Task: estimate the PET-OMat-S+D3(BJ) (machine-learned potential) result for a sheet of Mo2S2SeTe (Cm) (1 layer).
Answer: cleavage energy 0.6 J m-2

Task: estimate the MS2 result for a freestanding sheet of WS2 (tungsten disulfide) (P63/mmc) (1 layer) (remark: doubtful: it includes the strain energy of another functional's geometry).
Answer: cleavage energy -0.1 J m-2

Task: estimate the HSE06 result for a (1 0 0)-oriented surface of HfTiO4 (hafnium titanate) (C2) (7.3 Å film).
Answer: electron affinity (EA) 4.0 eV

Task: estimate the PBEsol result for zinc at the gallium position (site 3 of 4) in Li2Ga2AlGe (P1) (1 in 8).
Answer: substitution energy E_sub 0.3 eV

Q: What does WC give for a (1 1 0)-oriented surface of LiMg2Ag (Fm-3m) (4.7 Å film)?
A: The work function Φ is 3.6 eV.

Q: What does rev-vdW-DF2 give for a sheet of HfZrS3Se (Pm) (1 layer) (remark: doubtful: it includes the strain energy of another functional's geometry)?
A: The formation energy per atom is -1.6 eV atom⁻¹.

Q: What does PBE give for phosphorus at the selenium position (site 2 of 7) in TiPt3SSe7 (Pm) (1 in 14) (remark: doubtful: it includes the strain energy of another functional's geometry)?
A: The substitution energy E_sub is 0.6 eV.

Q: What does PBE give for the (11-20) surface of Na3LiS4 (P-6m2) (10.8 Å film)?
A: The electron affinity (EA) is 3.0 eV.

Task: estimate the WC result for a (1 1 0)-oriented surface of Heusler Co2FeSi (7.8 Å film).
Answer: magnetization M 1.2 μ_B/atom

Task: estimate the HSEsol result for the (100) surface of BaZnOS (Cmcm) (3.9 Å film).
Answer: computed direct band gap 3.783 eV

Task: estimate the PBEsol result for LaBr2Cl (Pm).
Answer: mean nearest-neighbour (NN) distance of chlorine for a coordination number of 3 2.950 Å and mean nearest-neighbour (NN) distance of bromine for a coordination number of 3 3.075 Å

Q: What does SevenNet-l3i5 (machine-learned potential) give for PtPdCu2 (C2/m) (remark: without LO-TO splitting)?
A: The maximum zone-center phonon frequency (no LO-TO splitting) is 211 cm^-1.

Q: What does PBEsol give for MgPb (Pmma)?
A: The Fermi velocity averaged over the Fermi surface is 11.37 10⁵ m/s.

Q: What does r2SCAN give for a freestanding sheet of Zn2PBr (R3m) (2 layers)?
A: The electron affinity (EA) is 3.8 eV.

Task: estimate the PW91 result for a (1 0 0)-oriented surface of La3Sn7 (Cmmm) (6.8 Å film).
Answer: work function Φ 3.5 eV

Q: What does PBE+D3(BJ) give for a sheet of Bi4AsTe4Cl (C2/m) (1 layer)?
A: The electron affinity (EA) is 4.6 eV.

Task: estimate the PBEsol result for a neutral carbon-site vacancy (next to 6 Ta) in TiTaC2 (R-3m) (32-atom cell).
Answer: mean outward NN displacement Δr around the defect 0.023 Å and maximum host-atom displacement 0.049 Å

Task: estimate the r2SCAN0 result for the (11-20) surface of Pb4S2SeTe (R3m) (8.8 Å film).
Answer: E_vac − E_VBM 5.6 eV

Q: What does PBEsol give for a (10-10)-oriented surface of In6As3SbP2 (P31m) (19.3 Å film)?
A: The E_vac − E_VBM is 4.9 eV.

Q: What does r2SCAN give for a (0 1 0)-oriented surface of GaAl2P3 (Imm2) (5.8 Å film)?
A: The E_vac − E_VBM is 5.8 eV.

Task: estimate the LDA result for a freestanding sheet of TaMoSe4 (Cm) (1 layer).
Answer: mean density of states in a window of roughly ±0.2 eV centred on E_F 0.627 states/eV per atom

Q: What does PBE give for arsenic at the germanium position (site 1 of 2) in Si3C2Ge (Pm) (1 in 4) (remark: doubtful)?
A: The substitution energy E_sub is 0.0 eV.

Q: What does r2SCAN give for CoAuTl2Al2 (R-3m)?
A: The mean density of states in a window of roughly ±0.2 eV centred on E_F is 0.542 states/eV per atom.

Task: estimate the PW91 result for a (001)-cut slab of Cu2Sb (dicopper antimonide) (about 12 Å thick, with As for the outermost Sb).
Answer: mean density of states in a window of roughly ±0.2 eV centred on E_F 0.441 states/eV per atom